Calculated properties

Compound & Symmetry & Method & Result \\
\hline
C15H13ClN2O & No. 4 & r2SCAN+rVV10 & carbon 2p occupation number per atom 2.7; VBM-referenced center of mass of the occupied C 2p partial DOS -4.61 eV; hydrogen 1s occupation number per atom 0.7; VBM-referenced center of mass of the occupied H 1s partial DOS -5.76 eV; oxygen 2p occupation number per atom 4.7; VBM-referenced center of mass of the occupied O 2p partial DOS -2.78 eV \\
La-V-Fe compound LaV4Fe8 & No. 139 & r2SCAN & iron 3d occupation number per atom 6.7; iron 3d band centre (filled states only, Fermi level at zero) -2.66 eV \\
HfTaCu2Ge4 (hafnium tantalum copper germanide) & No. 99 & r2SCAN & germanium 4s occupation number per atom 1.3; germanium 4s band centre (filled states only, Fermi level at zero) -9.33 eV; germanium 4p occupation number per atom 2.9; germanium 4p band centre (filled states only, Fermi level at zero) -3.91 eV \\
Ba2Au4Ge3Sb & No. 115 & r2SCAN & germanium 4p occupation number per atom 3.2; germanium 4p band centre (filled states only, Fermi level at zero) -2.95 eV; antimony 5s occupation number per atom 1.8; antimony 5s band centre (filled states only, Fermi level at zero) -9.50 eV; antimony 5p occupation number per atom 3.7; antimony 5p band centre (filled states only, Fermi level at zero) -3.41 eV \\
NaCeBe2H8 (sodium cerium beryllium hydride) & No. 148 & r2SCAN & cerium 5d occupation number per atom 1.7; VBM-referenced center of mass of the occupied Ce 5d partial DOS -4.24 eV; cerium 4f occupation number per atom 1.2; VBM-referenced center of mass of the occupied Ce 4f partial DOS -0.30 eV; hydrogen 1s occupation number per atom 1.1; VBM-referenced center of mass of the occupied H 1s partial DOS -4.04 eV \\
Sc-Mg-Zr compound Sc2MgZr & No. 160 & r2SCAN & scandium 3d occupation number per atom 1.9; scandium 3d band centre (filled states only, Fermi level at zero) -1.04 eV; zirconium 4d occupation number per atom 3.2; zirconium 4d band centre (filled states only, Fermi level at zero) -1.27 eV \\
CaTeO3 & Pnma & r2SCAN & tellurium 5s occupation number per atom 1.3; VBM-referenced center of mass of the occupied Te 5s partial DOS -7.97 eV; tellurium 5p occupation number per atom 1.9; VBM-referenced center of mass of the occupied Te 5p partial DOS -4.28 eV; oxygen 2p occupation number per atom 5.1; VBM-referenced center of mass of the occupied O 2p partial DOS -2.60 eV \\
Pt-Sn compound Pt7Sn & No. 225 & r2SCAN & platinum 5d occupation number per atom 9.0; platinum 5d band centre (filled states only, Fermi level at zero) -3.35 eV; tin 5s occupation number per atom 1.4; tin 5s band centre (filled states only, Fermi level at zero) -8.11 eV; tin 5p occupation number per atom 2.5; tin 5p band centre (filled states only, Fermi level at zero) -5.48 eV \\
MnFe3Sn2(PO4)6 & No. 146 & r2SCAN+U & manganese 3d occupation number per atom 5.2; VBM-referenced center of mass of the occupied Mn 3d partial DOS -2.53 eV; iron 3d occupation number per atom 5.8; VBM-referenced center of mass of the occupied Fe 3d partial DOS -6.19 eV; tin 5s occupation number per atom 0.7; VBM-referenced center of mass of the occupied Sn 5s partial DOS -10.20 eV \\
Rb3ScSb2 (rubidium scandium antimonide) & No. 72 & r2SCAN+rVV10 & rubidium 4p occupation number per atom 6.0; VBM-referenced center of mass of the occupied Rb 4p partial DOS -12.19 eV; scandium 3d occupation number per atom 1.6; VBM-referenced center of mass of the occupied Sc 3d partial DOS -1.09 eV; antimony 5s occupation number per atom 1.7; VBM-referenced center of mass of the occupied Sb 5s partial DOS -8.00 eV \\
SrYMn2O6 (strontium yttrium manganese oxide) & No. 31 & r2SCAN+U & yttrium 4d occupation number per atom 1.1; yttrium 4d band centre (filled states only, Fermi level at zero) -3.98 eV; manganese 3d occupation number per atom 4.9; manganese 3d band centre (filled states only, Fermi level at zero) -4.56 eV; oxygen 2p occupation number per atom 5.0; oxygen 2p band centre (filled states only, Fermi level at zero) -3.61 eV \\
Tl3Np3ZrS8 (thallium neptunium zirconium sulfide) & No. 166 & r2SCAN+rVV10 & thallium 6s occupation number per atom 1.9; VBM-referenced center of mass of the occupied Tl 6s partial DOS -5.39 eV; thallium 6p occupation number per atom 0.9; neptunium 6d occupation number per atom 2.0; neptunium 5f occupation number per atom 4.2; VBM-referenced center of mass of the occupied Np 5f partial DOS -0.90 eV \\